DFT results

| Crystal | Symmetry | Case | Functional | Net spin on all the As atoms [electrons] | Net spin on all the Ga atoms [electrons] | Net spin on all the Si atoms [electrons] | Net spin on all the Zn atoms [electrons] |
|---|---|---|---|---|---|---|---|
| zinc-blende GaAs | F-43m | Si on As's site next to Zn on Ga's site, charge -1, spin 1/2, about C3v symmetry | DD-PBE0 on HSE06 geometries | 0.42 | 0.14 | 0.32 | 0.12 |